Calculated properties

| Compound | System | Method | Remark | Shortest W-Co distance from the solute [Å] | Shortest W-Si distance from the solute [Å] | Bader charge of the W solute [e] | Voronoi volume of the W solute [Å³] |
|---|---|---|---|---|---|---|---|
| W substituting for Si at the coincidence interface of Si-terminated CoSi2(111) with β-Si3N4(0001) | most stable site, one solute atom per 0.49 nm², matched at 4:1 surface cells, rotated by 0°, Si3N4 strained by -1.2% and -1.2% | r2SCAN | an idealized interface, with no sites tried inside the Si3N4 | 2.32 | 2.69 | 0.86 | 14.0 |